| Crystal | Symmetry | System | Method | Remark | Result |
|---|---|---|---|---|---|
| monoclinic InAl5Sb6 (indium aluminum antimonide) | Pm | Al-site Ge (site 3 of 5), 1/10 substitution | PBEsol | doubtful | total spin magnetic moment of the cell 0.231 Bohr magnetons; maximum site-projected spin moment 0.033 Bohr magnetons |
| triclinic MnCu4Si2S7 | P1 | neutral S vacancy (site 2 of 4), 28-atom simulation cell | WC | - | total spin magnetic moment of the cell 9.999 Bohr magnetons; maximum site-projected spin moment 4.171 Bohr magnetons |
| orthorhombic perovskite TiCaO3 | - | Ti-site Ta, 1/8 substitution | r²SCAN+D3(BJ) | doubtful | total spin magnetic moment of the cell 0.413 Bohr magnetons; maximum site-projected spin moment 0.063 Bohr magnetons |
| hexagonal H4FeNBr3 | P6_3 | N-site S, 1/4 substitution | r²SCAN+rVV10 | - | total spin magnetic moment of the cell 15 Bohr magnetons; maximum site-projected spin moment 3.533 Bohr magnetons |
| orthorhombic SrSnO3 (strontium tin oxide) | Imma | Sn-site Ag, doped with 12.5% silver | r²SCAN+rVV10 | - | total spin magnetic moment of the cell 1 Bohr magnetons; maximum site-projected spin moment 0.330 Bohr magnetons |
| Ni2SiO4 | Fd-3m | Te substituting for Ni, 1 in 8 | PBEsol | doubtful: the moment doesn't fit the electron count, so bands are partly filled on this k-mesh | total spin magnetic moment of the cell 13.46 Bohr magnetons; maximum site-projected spin moment 1.583 Bohr magnetons |
| zinc blende LiBr | - | Br-site Te, 1/27 substitution | PBEsol | - | total spin magnetic moment of the cell 1 Bohr magnetons; maximum site-projected spin moment 0.466 Bohr magnetons |
| fergusonite LaNbO4 | C2/c | Ru substituting for Nb, 25% Ru | MN15-L | - | total spin magnetic moment of the cell 1 Bohr magnetons; maximum site-projected spin moment 0.741 Bohr magnetons |
| tetragonal In3GaN4 (indium gallium nitride) | P-4m2 | Ga-site Pb, 1/8 substitution | r²SCAN+rVV10 | doubtful: the moment doesn't fit the electron count, so bands are partly filled on this k-mesh | total spin magnetic moment of the cell 0.750 Bohr magnetons; maximum site-projected spin moment 0.105 Bohr magnetons |
| TlNiGaF6 | P312 | neutral O interstitial, 27-atom cell | r²SCAN | - | total spin magnetic moment of the cell 6 Bohr magnetons; maximum site-projected spin moment 1.755 Bohr magnetons |
| orthorhombic YAlO3 (yttrium aluminum oxide) | Pnma | Al-site Cd, 1/8 substitution | PBEsol | - | total spin magnetic moment of the cell 1 Bohr magnetons; maximum site-projected spin moment 0.152 Bohr magnetons |
| orthorhombic PdTl2FBr3 | Amm2 | Br-site S (site 1 of 2), 1/12 substitution | LDA | doubtful: the moment doesn't fit the electron count, so bands are partly filled on this k-mesh | total spin magnetic moment of the cell 0.630 Bohr magnetons; maximum site-projected spin moment 0.344 Bohr magnetons |
| orthorhombic BaSrGa4O8 (barium strontium gallium oxide) | Imm2 | neutral Ga vacancy, 28-atom simulation cell | r²SCAN | - | total spin magnetic moment of the cell 3 Bohr magnetons; maximum site-projected spin moment 0.725 Bohr magnetons |
| tau-AlMn | - | Al-site Ga, 1/16 substitution | r²SCAN | doubtful: the k-mesh, or the interpolation on it, may be too coarse | total spin magnetic moment of the cell 42 Bohr magnetons |
| tetragonal MnGaGe (manganese gallium germanide) | P4/nmm | Ge-site Cu, 1/8 substitution | TASK | doubtful | total spin magnetic moment of the cell 25.11 Bohr magnetons |
| orthorhombic SnGe3O8 | Cmmm | O-site N (site 1 of 3), 1/16 substitution | r²SCAN | - | total spin magnetic moment of the cell 1 Bohr magnetons; maximum site-projected spin moment 0.616 Bohr magnetons |